{"compound": "3C-silicon carbide", "space_group": "F4̄3m", "system": "defect pair of a C vacancy defect and a B atom occupying a C lattice site, 3C polytype, charge 0, spin 1/2, about Cs symmetry, nucleus: Si with 3 C at 1.86 to 1.91 Å, 3.19 Å from the atom with the most spin, mean of 2 alike", "method": "DD-PBE0 on HSE06 geometries", "remark": "the isotropic part lacks core polarization", "²⁹Si a_iso [MHz]": -111, "anisotropic part b of the silicon-29 hyperfine interaction (where A∥ = a + 2b) [MHz]": -15.8}
{"compound": "zinc-blende Si₀.₅Ge₀.₅", "space_group": "F4̄3m", "system": "Co atom occupying a Si lattice site, an ordered alloy, charge -1, spin 1, about Cs symmetry, nucleus: Si with 4 Ge at 2.39 to 2.41 Å, 3.96 Å from the atom with the most spin", "method": "DD-PBE0 on HSE06 geometries", "remark": "the isotropic part lacks core polarization", "²⁹Si a_iso [MHz]": -9.22, "anisotropic part b of the silicon-29 hyperfine interaction (where A∥ = a + 2b) [MHz]": -1.21}